Computed values

At the RPBE//r2SCAN+rVV10 level, O-covered Al(110) at a coverage of 17.8 O atoms/nm², starting from the clean surface (0.90 nm² supercell) (remark: a rebuilt layer, which a real surface needn't reach; r2SCAN+rVV10 missed its lab check on level shifts) shows a work function of 4.06 eV and a change in work function from the unmodified surface of 0.03 eV.
According to r2SCAN+rVV10//rev-vdW-DF2, CH₃C(C)CHCC(a) → CH₃C(C)CHC(a) + C(a) on Ru(0001) precovered with 11.8 × 10¹⁴ O atoms/cm² (supercell area of 1.02 nm²) (remark: not checked against measurements) has a reaction energy (each species adsorbed separately) of 0.89 eV.
At the r2SCAN ΔSCF on r2SCAN+rVV10 geometries level, a surface Al atom (bonded to 6 Ru and 3 Al, and to Cl of the adsorbate; level with the adsorbate-free surface's top heavy atom) beside reacted HCl (split into Cl (on Al and Ru) and H (on Ru)) on clean RuAl(110) (adsorbate coverage of 1.00 per nm²) (remark: its lab check passed, but had no case like this; its calibration, in a metal, may not carry over; other products may be lower) shows a core-level Al 2p3/2 binding energy (from the Fermi level, calibrated to one measured line) of 72.29 eV.
According to RPBE ΔSCF on r2SCAN+rVV10 geometries, an F atom (bonded to C; F-C 1.35 Å; one of 4 alike) of intact adsorbed hexafluorobutadiene on clean Rh(111) surface (adsorbate coverage of 1.01 per nm²) (remark: its lab check passed, but had no case like this) has a core-level F 1s binding energy (from the Fermi level, calibrated to one measured line) of 685.41 eV.
According to ωB97M-V/SMD//B3LYP-D4, aqueous-phase hydrolysis of the Si–O linkage in Si(CH₃)₂(OH)-OSi(OH)₃, a cluster mimicking a low-dielectric-constant organosilicate, with the assistance of H₃PO₄ (3 additional explicit H₂O, etchant at 1 mol L⁻¹, associative reaction path) (remark: this method missed its lab check; in ωB97M-V/SMD it lies below a neighboring minimum, so is no barrier from that side) has a Gibbs energy of the first transition state relative to the separated reactants (Si-O forms and H transfer, 25 °C) of 98.6 kJ/mol and a Gibbs energy of the second transition state relative to the separated reactants (Si-O breaks and H transfer, 25 °C) of 100.1 kJ/mol.
According to r2SCAN + Landauer transport, Sn at the Σ3 (111)[11̄0] STGB in bcc Mo (sitting substitutionally on Mo positions, solute excess counted as 1.45 solute atoms per nm²) (remark: this method missed its lab check on pure metals' clean boundaries; may not be converged) has a specific resistance added to the clean boundary's of 0.076 fΩ m², a specific resistance of 0.863 fΩ m², a mean electron reflection probability of 51.1 % and a Landauer conductance per area of 0.5916 ×10¹⁵ S/m².
At the RPBE//rev-vdW-DF2 level, the CCHCHO/Cu(111) adsorption system (remark: the same calculation in rev-vdW-DF2 missed its lab check) shows a formation energy (against CH4(g), H2O(g) and H2(g)) of 6.17 eV.
At the PBE0-D3(BJ)//ωB97X-D3(BJ) level, electron-impact ion-pair formation from gas-phase SeH(SH) giving Se(SH)⁺ and H⁻ (remark: not checked against measurements; a ground state's spin is unsure) shows a thermochemical threshold energy at 0 K of 11.22 eV.